An O atom (bonded to 1 In and 2 Ga; 3.13 Å from the defect) at interstitial H (charge +1; as a hydroxyl; nearest metals Ga at 2.4 Å, Zn at 2.5 Å, In at 2.7 Å, Ga at 2.8 Å and In at 3.1 Å) in InGaZnO4 in the amorphous phase was studied in HSE06 on r2SCAN geometries (remark: such values missed their lab check; a learned potential made the glass), where its ¹⁷O quadrupolar coupling constant C_Q equals 4.24 MHz.
Within HSE06 on r2SCAN geometries, an O atom (bonded to 1 In, 1 Ga and 1 Zn; 2.81 Å from the defect) at an O vacancy holding one H (charge -1; as H on metal; the missing O was bonded to 1 In, 2 Ga and 1 Zn; nearest metals Zn at 1.8 Å, In at 2.2 Å, Ga at 2.4 Å, Ga at 3.1 Å and Zn at 3.4 Å) in amorphous mixed oxide of indium, gallium and zinc in the atomic proportions 1:2:1 (remark: such values missed their lab check; a learned potential made the glass; it may ionize in a larger cell; metals trap two of the electrons, and in HSE06 such forms are almost never as stable as charge +1) is found to have a ¹⁷O quadrupolar coupling constant C_Q of 5.40 MHz.
Within HSE06 on r2SCAN geometries, an O atom (bonded to 1 In and 2 Ga; 3.26 Å from the defect) at an O vacancy holding one H (charge +1; as H on metal; the missing O was bonded to 3 In and 1 Ga; nearest metals Ga at 1.8 Å, In at 2.3 Å, In at 2.4 Å, Ga at 3.2 Å and In at 3.3 Å) in In-Ga-O in the amorphous phase (In:Ga at. ratio 1:1) (remark: such values missed their lab check; a learned potential made the glass) is found to have a ¹⁷O quadrupolar coupling constant C_Q of 4.85 MHz.
Within HSE06 on r2SCAN geometries, an O atom (bonded to 1 In, 1 Ga and 2 Zn at 1.82 to 2.32 Å) in amorphous mixed oxide of indium, gallium and zinc in the atomic proportions 1:3:2 (sample 4, generated by quenching, no defect introduced) (remark: such values missed their lab check; a learned potential made the glass; the sign means little, as η is near 1) is found to have a ¹⁷O quadrupolar coupling constant C_Q of 3.22 MHz.
Within LAK on r2SCAN geometries, an O atom (bonded to 4 Ga; to 3 Ga without the defect; 3.56 Å from the defect) at interstitial H (charge -1; as a hydroxyl; nearest metals Ga at 2.4 Å, Ga at 2.5 Å, Ga at 2.5 Å, Ga at 2.6 Å and Ga at 2.7 Å) in Ga2O3 in the amorphous phase (remark: such values missed their lab check; a learned potential made the glass; metals trap two of the electrons, and in HSE06 such forms are almost never as stable as charge +1; includes a lasting rearrangement of the glass) is found to have a ¹⁷O quadrupolar coupling constant C_Q of 2.58 MHz.
Within HSE06 on r2SCAN geometries, an O atom (bonded to 2 In and 1 Ga; to 2 In, 1 Ga and 1 Zn without the defect; 2.36 Å from the defect) at an O vacancy (charge 0; the missing O was bonded to 2 In and 1 Ga; nearest metals In at 1.7 Å, In at 1.9 Å, Ga at 2.3 Å, In at 3.3 Å and In at 3.7 Å) in amorphous mixed oxide of indium, gallium and zinc in the atomic proportions 3:1:2 (remark: such values missed their lab check; a learned potential made the glass; it may ionize in a larger cell) is found to have a ¹⁷O quadrupolar coupling constant C_Q of -2.80 MHz.
An O atom (bonded to 3 In; 3.25 Å from the defect) at an O vacancy holding one H (charge -1; as H on metal; the missing O was bonded to 3 In and 1 Ga; nearest metals Ga at 1.6 Å, In at 2.2 Å, In at 2.4 Å, In at 2.5 Å and Ga at 3.4 Å) in amorphous In-Ga-Zn oxide (In:Ga:Zn = 2:1:2) was studied in LAK on r2SCAN geometries (remark: such values missed their lab check; a learned potential made the glass; the structure isn't a minimum in HSE06; it may ionize in a larger cell; metals trap two of the electrons, and in HSE06 such forms are almost never as stable as charge +1), where its ¹⁷O quadrupolar coupling constant C_Q equals 4.90 MHz.
Within LAK on r2SCAN geometries, an O atom (bonded to 3 In and 1 Zn; 3.64 Å from the defect) at an O vacancy (charge +2; the missing O was bonded to 4 In; nearest metals In at 2.1 Å, In at 2.2 Å, In at 2.3 Å, In at 2.3 Å and In at 3.4 Å) in In-Zn-O in the amorphous phase (In:Zn at. ratio 5:1) (remark: such values missed their lab check; a learned potential made the glass; includes a lasting rearrangement of the glass) is found to have a ¹⁷O quadrupolar coupling constant C_Q of -2.24 MHz.
Within LAK on r2SCAN geometries, an O atom (bonded to 2 Ga and 1 Zn; 2.90 Å from the defect) at interstitial H (charge -1; as H on metal; nearest metals Ga at 1.6 Å, Zn at 2.1 Å, Zn at 3.0 Å, In at 3.2 Å and Zn at 3.3 Å) in amorphous mixed oxide of indium, gallium and zinc in the atomic proportions 1:1:2 (remark: such values missed their lab check; a learned potential made the glass; usually not the lowest form at this charge; includes a lasting rearrangement of the glass) is found to have a ¹⁷O quadrupolar coupling constant C_Q of 4.28 MHz.
An O atom (bonded to 3 Zn; 3.57 Å from the defect) at an O vacancy (charge 0; the missing O was bonded to 2 In and 1 Zn; nearest metals In at 1.7 Å, Zn at 1.7 Å, In at 1.8 Å, Zn at 3.4 Å and Zn at 3.5 Å) in amorphous In-Zn oxide (In:Zn = 1:1) was studied in r²SCAN (remark: such values missed their lab check; a learned potential made the glass), where its ¹⁷O quadrupolar coupling constant C_Q equals 4.00 MHz and its EFG asymmetry parameter η equals 0.62.
An O atom (bonded to 2 In and 2 Zn at 2.05 to 2.19 Å) in amorphous mixed oxide of indium, gallium and zinc in the atomic proportions 5:1:3 (sample 1, generated by quenching, no defect introduced) was studied in HSE06 on r2SCAN geometries (remark: such values missed their lab check; a learned potential made the glass; the sign means little, as η is near 1), where its ¹⁷O quadrupolar coupling constant C_Q equals 2.60 MHz.